Simulation summary

Zn$_2$AlNO$_2$ (Cmc2$_1$, orthorhombic), substitutional gallium impurity at the zinc site, 1 out of 12 by DFT (LDA) (remark: doubtful: it includes the strain energy of another functional's geometry) => energy of substitution 0.6 eV
MgZrRuRh (P4mm, tetragonal), substitutional lithium impurity at the magnesium site, 1 out of 8 by DFT-PBEsol => energy of substitution 1.0 eV
GaAl$_2$BAs$_4$ (Pmm2, orthorhombic), substitutional germanium impurity at the gallium site, 1 out of 4 by LAK (remark: doubtful: it includes the strain energy of another functional's geometry) => energy of substitution 1.7 eV
LaYCo$_4$ (Pmmm, orthorhombic), substitutional nickel impurity at the cobalt site (site 2 of 2), 1 out of 16 by DFT-PBEsol => energy of substitution -0.3 eV
YAu$_2$ (I4/mmm, tetragonal), substitutional cadmium impurity at the gold site, 1 out of 18 by DFT-PBEsol => energy of substitution 0.8 eV
black phosphorus (P), nitrogen at a substitutional site, 1 out of 24 by N12 (remark: doubtful: it includes the strain energy of another functional's geometry) => energy of substitution 0.9 eV
Ca$_2$Pt$_3$NiGe$_4$ (C222, orthorhombic), substitutional lead impurity at the germanium site (site 2 of 3), 1 out of 12 by DFT (r2SCAN) => energy of substitution 1.1 eV
1T-TiSe2 (P-3m1), Ge substituting for Se, 1 in 18 by rev-vdW-DF2 => energy of substitution 2.3 eV
TiNiAl$_5$ (R3m, rhombohedral), substitutional zirconium impurity at the titanium site, 1 out of 4 by DFT-PBEsol => energy of substitution 0.2 eV
ZrS (I41md), Hf substituting for Zr, 1 in 18 by AM05 (remark: doubtful: it includes the strain energy of another functional's geometry) => energy of substitution 0.3 eV
Ga$_3$Bi (P4mm, tetragonal), substitutional antimony impurity at the bismuth site, 1 out of 8 by hybrid DFT (HSE06) => energy of substitution -0.1 eV
RaAs$_3$ (C2/m, monoclinic), substitutional rubidium impurity at the radium site, 1 out of 8 by r2SCAN+SOC (remark: doubtful: it includes the strain energy of another functional's geometry) => energy of substitution 1.4 eV